Computed values

We ran HSE06 on Co6ZnGaSn4 (space group P6/mmm, no. 191) (on the lattice of Co6ZnGaGe4) and found that its calculated band gap is 0.00 eV.